Si(111) with a monolayer of H (one on each outermost Si atom), etch step (*Si)Si(OH)3 + H2O(g) → *SiH + Si(OH)4(g) (H2O breaking the last Si-Si back bond; once the site has reacted with 2 H2O), simulation box with 1.15 nm² in-plane area; r2SCAN+rVV10 (remark: this method missed its lab check on barriers); barrier height ΔE‡ above the adsorbed pre-reaction complex: 1.39 eV; E(TS) − E(separated reactants): 0.87 eV
amorphous SiO2 with 4.1 OH per nm², etch step (*O)2SiF2 + H2S(g) → (*O)SiF2(SH) + *OH (H2S breaking the Si-O back bond; once the site has reacted with 1 HF), at the Si that starts bonded to F at 1.57, F at 1.58, O at 1.60 and O at 1.61 Å, whose 1.61 Å bond breaks, 1.45 nm² cell; HSE06-D3(BJ)//r2SCAN+rVV10 (remark: r2SCAN+rVV10 missed its lab check on barriers; one patch of a glass that a learned potential made; one site of one small amorphous model; the surface is metastable, as it has a lower form); barrier height ΔE‡ above the adsorbed pre-reaction complex: 1.74 eV; E(TS) − E(separated reactants): 1.30 eV; energy barrier for the reverse reaction: 1.05 eV